DFT results

RPBE//r²SCAN+rVV10 run on Si(111), with one H on each top Si atom, etch step (*Si)3SiF + HF(g) + H2O(g) → (*Si)2SiF2 + *SiH + H2O(g) (HF breaking the Si-Si back bond, with H2O as the proton's relay), 1.15 nm² cell (remark: r2SCAN+rVV10 missed its lab check on barriers; a lower path may exist; other bonds change too) finished: ΔE‡ relative to the adsorbed state = 2.28 eV, apparent activation barrier relative to the separated reactants = 1.93 eV, reverse activation energy from the adsorbed products = 1.97 eV
r2SCAN run on ZnO in the P63mc structure containing 5.9×10²⁰ aluminum impurities per cubic centimeter on 1.39% of the zinc lattice positions, non-SOC calculation, ordered array of neutral impurities, host at its undoped r2SCAN lattice constants (remark: the same calculation in HSE06 missed its lab check) finished: free-carrier optical mass for light polarised along c (rigid-band host, equal electron concentration) = 0.385 m_0, in-plane (⊥ c) electron optical mass for the rigid-band host at equal carrier concentration = 0.401 m_0
optB88-vdW//rev-vdW-DF2 run on MoO2I2* → MoOI2* + O* on the Si-terminated Mo5Si3(110) surface (remark: the same calculation in rev-vdW-DF2 missed its lab check; it probably has a faster way to split) finished: forward activation barrier from the adsorbed reactant = 0.38 eV, transition-state energy referenced to the vapor-phase reactant = -2.98 eV
DD-r²SCAN run on alpha-quartz SiO2 (P3_221), Pd_Si, M_tot = 0 μ_B at q = -2, M_tot = 1 μ_B at q = -3 (remark: an unsure charge correction; a lower state was found) finished: (-2/-3) charge transition level above the VBM = 9.42 eV, (-2/-3) charge transition level below the CBM = 1.16 eV
optB88-vdW//rev-vdW-DF2 run on the reaction CH3C(CH2)CH2* → tmm* + H* on Si-terminated tetragonal MoSi2(112), tmm: trimethylenemethane (remark: the same calculation in rev-vdW-DF2 missed its lab check) finished: forward activation barrier from the adsorbed reactant = 0.85 eV
optB88-vdW//rev-vdW-DF2 run on cyclo[C(CH2CH3)(SiCl3)CHCHCHCH] adsorbed on Ni/Si-terminated NiSi(010) (axes b < a < c) (remark: the same calculation in rev-vdW-DF2 missed its lab check on binding energies) finished: adsorption free energy in the harmonic approximation at 200 °C and 10 Pa = -0.54 eV, adsorption free energy in the harmonic approximation at 300 °C and 10 Pa = -0.21 eV, adsorption free energy in the harmonic approximation at 400 °C and 10 Pa = 0.11 eV
one-shot HSE06 on r²SCAN+rVV10 orbitals and geometries run on free-standing (-111) slab of monoclinic (P21/c) ZrO2 with 6 cation layers, bare, doped with 1 La for Zr and 1 interstitial H per 44 Å² cell, dopants in the outermost cation layer (remark: the same calculation in r2SCAN+rVV10 missed its lab check) finished: relative energy of La at this site vs. the film center (negative if more stable here) = -2.663 eV per La
HSE06 on r²SCAN+rVV10 geometries run on zinc-blende-type GaN alloyed with Er at a cation fraction of 50%, fully relaxed Ga24Er24N48 supercell, one special quasi-random structure (remark: not checked against measurements) finished: energy relative to the wurtzite phase = 125.6 meV per formula unit
r²SCAN+rVV10 run on polar orthorhombic (Pca21) HfO2 with Sr on 3.12% of the cation sites and compensating vacancies on 1.56% of the O sites, (111) film at -1% biaxial strain, one quasi-random Hf31SrO63 cell, single domain, axis 1 the long one and 3 along the polarization as counted from fluorite (remark: not checked against measurements) finished: clamped-film piezoelectric coefficient d33,f along the film normal = -2.75 pm/V
DD-r²SCAN run on ferroelectric orthorhombic HfO2, (Al_Hf + N_O) complex, most favourable atomic arrangement for each defect charge (remark: the supercell may bias an open shell's anisotropy; not checked against measurements) finished: biaxial strain coefficient of the formation energy ((001) plane, tensile strain positive) in charge state -1, Fermi energy at the valence-band maximum = 39 meV/%, strain sensitivity of the charged-state formation energy at the VBM, q = -1, uniaxial tensile stress along [100], signed per unit tensile strain = 2 meV/%
r2SCAN run on C (Fd-3m), Ti on C's site at the coherent twin boundary on (111), charge 0 finished: titanium Bader net charge at the nearest site to the fault plane = 1.61 e, shortest interatomic distance from Ti at the site adjacent to the fault plane (closest site) = 1.818 Å, titanium Bader net charge away from the fault (bulk-like site) = 1.61 e, shortest interatomic distance to Ti at a site far from the fault = 1.833 Å, ΔV_rel at a site remote from the fault plane = 12.2 Å³
r²SCAN ΔSCF on HSE06 geometries run on HfO2/SiO2 on Si(001) (model 2), Si atom (bonded to 3 Si at 2.37 to 2.42 Å; 0.0 Å from the defect's centre; 0.3 Å into the Si from the Si/SiO2 interface at the channel's lower face) at a Si dangling bond (backed by three Si) (charge -1; 0.3 Å into the Si from the Si/SiO2 interface at the channel's lower face) in a stack (remark: atoms' shifts narrowly missed their lab check; one small model of the interface; the frozen core made Si's shifts 12% too large in test molecules) finished: Si 2p core-level binding-energy shift ΔEB from the average peak position inside the pristine silicon = -1.42 eV
r²SCAN+rVV10 run on TiN (100), bare, reaction [C6H6N]* + Ru(PhEt)(Et-chd) → [C6H6N]Ru(PhEt)* + Et-chd (Ru(PhEt)(Et-chd) = (1-ethyl-1,4-cyclohexadiene)(ethylbenzene)ruthenium) at a full inhibitor layer of aniline (bound by aniline → C6H6N* + ½ H2; 4.5 per nm²), less one molecule per cell,, 1.78 nm² supercell (remark: not checked against measurements; from a constrained structure, not a true saddle; its electronic state is in doubt) finished: ΔE‡ (from the adsorbed state) = 2.35 eV
one-shot HSE06 on r²SCAN+rVV10 orbitals and geometries run on free-standing ZrO2 slab (parent phase: polar orthorhombic Pca21, orientation: (001), cation layers: 3), [001] polar axis, 1×2 in-plane supercell, 1 extra O²⁻ on the positive surface and 1 missing from the negative surface per 53 Å² (remark: not checked against measurements; it may have no barrier to the lower form; rough, as the bare film leaves this phase; only metastable) finished: E(film with charges on its faces) − E(bare film), per charge pair = 3.305 eV
PBEsol run on vacancy-compensated Ca-doped Pca2₁ HfO2, Ca on 3.12% of cation sites and vacancies on 1.56% of O sites, (111) layer under equibiaxial strain of -2%, one Hf31CaO63 special quasi-random cell, domain-wall-free polarization reversal through the tetragonal phase (remark: not checked against measurements; the tetragonal structure is no minimum here, so the path may pass by others) finished: energy barrier for polarization reversal = 55.2 meV per formula unit, total energy change on polarization reversal with the dopant configuration frozen = 21.7 meV per formula unit, c-axis spontaneous polarization, half the polarization change on switching = 53.0 μC cm⁻²
ωB97M-V//ωB97X-D3(BJ) run on gas-phase dissociative electron attachment e⁻ + Al(nPr)Cl → AlCl + nPr⁻ (remark: not checked against measurements) finished: minimum energy thermochemically required for the reaction at 0 K = 1.21 eV